Computed values

- clean monoclinic HfO2(001) surface, F atom (bonded to B, and to Hf of the surface; F-B 1.45 Å, F-surface Hf 2.29 Å) of intact adsorbed BF3, adsorption density 0.95 nm⁻²: PBEsol ΔSCF on r2SCAN+rVV10 geometries (remark: its lab check passed, but had no case like this; the surface is metastable, as it has a lower form; partly dissociated, with a bond stretched by over 18%; at best metastable, as a reacted form is lower; a bond of the surface opens) F 1s binding energy (referenced to the vacuum level of the adsorbate-free surface, calibrated to one measured line) 692.15 eV
- clean NiSi(010) surface (indexed in Pnma with b as the shortest axis), F atom (bonded to Si of the surface; one of 2 alike) of reacted SF4 (split into F2S (on Ni) and 2 × F (on Si)), adsorption density 0.89 nm⁻²: PBEsol ΔSCF on r2SCAN+rVV10 geometries (remark: its lab check passed, but had no case like this; the thin slab distorts; the surface is metastable, as it has a lower form; other products may be lower) F 1s binding energy (referenced to the Fermi level, calibrated to one measured line) 685.02 eV
- Si(111), with one CH3 on each top Si atom, F atom (bonded to C of the surface) of reacted ClF3 (split into ClF (with no bond to the surface), CH3F (with CH3 from the slab, with no bond to the surface) and F (on Si)), coverage 0.87 per nm²: r2SCAN ΔSCF on r2SCAN+rVV10 geometries (remark: other products may be lower; less sure, as electrons probably drifted into a level that the hole pulls down) F 1s binding energy (referenced to the vacuum level of the adsorbate-free surface, calibrated to one measured line) 691.47 eV
- β-Si3N4(0001) surface with 6.0 NH2 and 6.0 NH groups per nm², F atom (in C5H4F3O2, which has no bond to the surface; bonded to C; one of 3 alike) of reacted trifluoroacetylacetone (enol) (split into C5H4F3O2 (with no bond to the surface) and H (on N)), adsorption density 0.67 nm⁻²: r2SCAN ΔSCF on r2SCAN+rVV10 geometries (remark: its lab check passed, but had no case like this; other products may be lower) F 1s binding energy (referenced to the vacuum level of the adsorbate-free surface, calibrated to one measured line) 691.83 eV
- clean, dimerized Si0.5Ge0.5(100) with p(2x2) dimer buckling, F atom (bonded to Si of the surface) of reacted SiF4 (split into F3Si (on Ge) and F (on Si)), adsorption density 0.82 nm⁻²: HSE06 ΔSCF on r2SCAN+rVV10 geometries (remark: its lab check passed, but had no case like this; one random arrangement of the alloy; other products may be lower) F 1s binding energy (referenced to the vacuum level of the adsorbate-free surface, calibrated to one measured line) 690.25 eV
- bare bixbyite In2O3(111), F atom (in F5W; bonded to W, and to In of the surface; one of 2 alike) of reacted WF6 (split into F5W (on In and O) and F (on In)), coverage 0.56 per nm²: r2SCAN ΔSCF on r2SCAN+rVV10 geometries (remark: its lab check passed, but had no case like this; other products may be lower) F 1s binding energy (referenced to the vacuum level of the adsorbate-free surface, calibrated to one measured line) 691.25 eV
- O-precovered Ru(0001) (0.25 ML, hcp sites, 2×2), F atom (bonded to C, and to Ru of the surface) of intact adsorbed CH2F2, adsorption density 0.99 nm⁻²: r2SCAN ΔSCF on r2SCAN+rVV10 geometries (remark: its lab check passed, but had no case like this) F 1s binding energy (referenced to the Fermi level, calibrated to one measured line) 686.87 eV
- 4H-SiC/SiO2 heterostructure formed on the polar faces, added F atom (bonded to 1 Si at 1.60 Å; 1.1 Å into the amorphous SiO2 from the interface at the Si face (0001) of 4H-SiC) at an O vacancy with added F (charge 0; spin moment 1 μB; 1.0 Å into the amorphous SiO2 from the interface at the Si face (0001) of 4H-SiC) in a stack: HSE06 ΔSCF (remark: atoms' shifts narrowly missed their lab check; one small model of the interface; the mean of any spin-split line) F 1s XPS peak position in binding energy (4H-SiC VBM at zero, calibrated to one measured peak) 685.40 eV
- GaN(0001) with OH (θ = 3/4) and H2O (θ = 1/4) coadsorbed on separate top-layer Ga atoms, F atom (in C5HF6O2, which has no bond to the surface; bonded to C; one of 6 alike) of reacted hexafluoroacetylacetone (enol) (split into C5HF6O2 (with no bond to the surface) and H (on O)), adsorption density 0.95 nm⁻²: HSE06 ΔSCF on r2SCAN+rVV10 geometries (remark: its lab check passed, but had no case like this; the slab has an unscreened polarization field; the surface is metastable, as it has a lower form; the slab's own field lowers the top's lines by roughly 0.2 eV against the substrate's; other products may be lower) F 1s binding energy (referenced to the vacuum level of the adsorbate-free surface, calibrated to one measured line) 692.96 eV
- HfO2/SiO2 dielectric stack on the (001) surface of Si0.5Ge0.5 constrained in plane to the Si lattice constant, added F atom (bonded to 1 Si at 1.60 Å; 0.4 Å into the amorphous SiO2 from the Si0.5Ge0.5/SiO2 interface at the channel's upper face) at a Si dangling bond (backed by one Ge, one O and one Si) with added F (charge 0; 0.2 Å into the Si0.5Ge0.5 from the Si0.5Ge0.5/SiO2 interface at the channel's upper face) in a stack: PBEsol ΔSCF on HSE06 geometries (remark: atoms' shifts narrowly missed their lab check; one small model of the interface; the alloy is an ordered stand-in) F 1s BE referenced to the Si0.5Ge0.5 VBM (calibrated to a single experimental peak) 686.02 eV